First-principles data

| Crystal | Symmetry | Case | Method | Remark | Result |
|---|---|---|---|---|---|
| the reaction Ti(CH3CH(CH3)O)4* → Ti(CH3CH(CH3)O)3* + CH3CH(CH3)O* on Si/Ti-terminated Ti5Si3(0001) | - | - | RPBE//rev-vdW-DF2 | the program warned about an electronic state | E_TS − E_IS, with the adsorbed reactant as initial state 0.66 eV; apparent activation barrier, referenced to the gas-phase reactant -0.29 eV |
| gaseous CoCp(NCMe) | - | name: (acetonitrile)(cyclopentadienyl)cobalt | binary-encounter-Bethe (BEB) theory on Hartree-Fock orbitals with an ωB97M-V threshold | not checked against measurements; a ground state's spin is unsure | Maxwellian electron-impact ionization rate coefficient at T_e = 2 eV 9e-16 m³/s; Maxwellian electron-impact ionization rate coefficient at T_e = 3 eV 5.2e-15 m³/s; Maxwellian electron-impact ionization rate coefficient at T_e = 5 eV 2.7e-14 m³/s; Maxwellian electron-impact ionization rate coefficient at T_e = 10 eV 1.3e-13 m³/s |
| (111) face of Cu₂O with no preadsorbed species | - | etch step *Cu + *OH + HBr(g) → *Cu-Br + H2O(g) (HBr turning OH into H2O; once the site has reacted with 1 HBr), 1.24 nm² cell | RPBE//r2SCAN+rVV10 | not checked against measurements; a barrierless path may exist; a higher saddle may lie on the way; the saddle covers only a later part of the step; the surface is metastable, as it has a lower form | activation energy from the adsorbed state 0.17 eV; transition-state energy minus the sum of the isolated reactant energies -0.09 eV; overall E_a (max. rise from any state to a later one, incl. desorption) 0.17 eV |
| initially bare cubic TaN(100), then modified (added F: 5.2 per nm²) | - | recoil ejection of F from the surface, kick along the outward normal to the F atom, which has 1 F-Ta bond to the surface and is outermost, 0.77 nm² cell at 0 K, one trajectory after a recoil of 6.21 eV | r2SCAN molecular dynamics | the fragment may still share charge with the slab where its flight was stopped | spin moment inside the atomic spheres of the fluorine at 7.09 fs 0.00 Bohr magnetons; spin moment inside the atomic spheres of the fluorine at 15.59 fs 0.00 Bohr magnetons; spin moment inside the atomic spheres of the fluorine at 24.29 fs 0.02 Bohr magnetons; spin moment inside the atomic spheres of the fluorine at 36.88 fs 0.35 Bohr magnetons; spin moment inside the atomic spheres of the fluorine at 51.23 fs 0.44 Bohr magnetons |
| gas-phase dissociation PdCpF → PdCp + F | - | - | CCSD(T)//ωB97X-D3(BJ) | not checked against measurements; a ground state's spin is unsure; a structure keeps a stray imaginary mode | BDE at 0 K 3.80 eV |
| sinoite (disilicon dinitride oxide) | - | F_{O} center, net spin 1 μB at charge 0 and 0 μB at charge -1, in a metastable form at charge 0 | HISS | one charge is never the lowest (negative U); it has rearranged away from the named sites | ΔQ in the one-dimensional configuration coordinate diagram (0/-1) 6.99 amu^½ Å; peak atomic displacement for the 0/-1 charge-state pair 0.93 Å |
| α-PdCl₂(110) surface | - | reaction Pd(OCH3)* + Cl* + CH3OH(g) → Pd(OCH3)2* + HCl(g) at a top Pd atom (originally bonded to 4 Cl), 1.55 nm² cell | HSE06-D3(BJ)//r2SCAN+rVV10 | not checked against measurements | ΔE_uptake of the ligand 0.90 eV |
| molybdenum disilicide | I4/mmm, No. 139 | 0.2 at.% excess Si | r2SCAN + transition-state theory with r2SCAN vibrations | this method missed its lab check on diffusion in compounds; a lower path may exist; may not be converged with the cell's size | E_a(D_f.u., ⊥ c, 300 °C) for net transport of whole formula units, non-tracer 4.42 eV; lg(D_⊥c/(cm²/s)) for net, non-tracer transport of complete formula units, T = 100 °C -63.1; lg(D_⊥c/(cm²/s)) for net, non-tracer transport of complete formula units, T = 300 °C -42.2; lg(D_⊥c/(cm²/s)) for net, non-tracer transport of complete formula units, T = 400 °C -36.4; frequency factor for net diffusion of entire formula units perpendicular to the c axis (not tracer diffusion) 0.0005 cm²/s; basal-plane activation volume for net diffusive transport of whole formula units (not tracer diffusion) -0.20 atomic volumes |
| bare (111) slab of bixbyite-phase In₂O₃ | - | N atom (bonded to 2 C and Hf) of intact adsorbed HfCp(NMe2)3, coverage 0.56 per nm² | HSE06 ΔSCF on r2SCAN+rVV10 geometries | not checked against measurements; at best metastable, as a reacted form is lower | N 1s CLS referenced to N bonded to 2 C and Hf in free CpHf(NMe2)3, average of 3 like atoms -0.11 eV |
| 2×1-reconstructed silicon (100) surface with each dimer capped by one NH₂ and one H, every NH₂ at the same end along the row | - | reaction N-H* + ZrCp(NMe2)3 → N-Zr(C5H5)(NMe2)2* + HNMe2 (first ligand exchange), 1.18 nm² cell | rev-vdW-DF2//r2SCAN+rVV10 | r2SCAN+rVV10 missed its lab check on barriers | activation energy from the adsorbed state 0.44 eV; energy of the activated complex with the isolated reactants taken as zero -0.26 eV; reverse activation energy relative to the adsorbed products 0.53 eV; overall E_a (max. rise from any state to a later state, incl. desorption) 0.44 eV |
| nickel | Fm3̄m, No. 225 | freestanding 2.2-nm-thick (111)-oriented thin film, 11 atomic layers, 300 K, current along [10-1] | GGA-PBEsol | not checked against measurements | ballistic conductance normalised to width 46.0 G₀/nm; area-specific ballistic conductance G_bal/A 1.62 ×10¹⁵ S/m²; (G_bal/A)/(G_bal/A)_bulk 0.851; conductivity ratio σ/σ_bulk assuming equal, constant relaxation times 0.802; majority-spin fraction of the ballistic conductance 32 % |
| cubic yttria | - | Hf_{Y}-V_{Y} complex, charge -1, spin 1/2, on the Y site with 6 O at a mean 2.28 Å and the Y site with 6 O at a mean 2.28 Å, about C1 symmetry, nucleus: O with 4 Y at 2.27 to 2.37 Å, 2.76 Å from the atom with the most spin | r2SCAN on HSE06 geometries | this charge is never the stable one; in a test radical the isotropic part was over 25% off the all-electron value | isotropic hyperfine interaction with the oxygen-17 nucleus -9.75 MHz; ¹⁷O anisotropic hfi parameter (A∥ − a)/2 -10.8 MHz |
| near-interface O vacancy in HfO₂/GaN(0001) | - | 0.8 Å into the amorphous HfO2 from interface 1, the Ga face, (0001), of GaN against HfO2 | r²SCAN | one site in one model; a metastable level in HSE06; includes a wider rearrangement of the stack; a lower structure may be missing; the same calculation in HSE06 missed its lab check | energy of the +2/+1 transition level relative to the valence-band edge of GaN 1.38 eV |
| monoclinic zirconium dioxide | - | S_{O} center, charge -1, spin 1/2, on the O site with 3 Zr at a mean 2.09 Å, about C1 symmetry, nucleus: S with 4 Zr at 2.39 to 3.07 Å and 2 O at 2.69 to 2.72 Å, part of the defect, 2.42 Å from the atom with the most spin | r2SCAN on HSE06 geometries | - | quadrupole coupling constant (QCC) eQV_zz/h for sulfur-33 -7.10 MHz; spin density integrated over the atom's Voronoi cell 0.012 electrons |
| diamond-cubic Ge | Fd-3m | Cu on Ge's site, at the measured lattice, charge -2, spin 1/2, about Cs symmetry, nucleus: Ge with 4 Ge at 2.45 to 2.46 Å, 4.1 Å from the atom with the most spin, mean of 2 alike | PBEsol on HSE06 geometries | probably depends on the cell's size; sensitive to the k-mesh | spin density integrated over the atom's Voronoi cell 0.026 electrons |
| GeSe₂ with an amorphous structure | - | reaction Ge-Se + NH3 → Ge-NH2 + H-Se of one molecule with one Ge-Se bond, at one 2.4 Å bond picked for a low product, with the attacked Ge bonded to 4 Se, and the leaving Se to 1 Se and 1 Ge at an angle of 108° to the bond | r2SCAN+rVV10 | this method missed its lab check on reaction energies; a learned potential made the glass | Δ_rE relative to the infinitely separated molecule and glass, negative if exoergic 0.00 eV |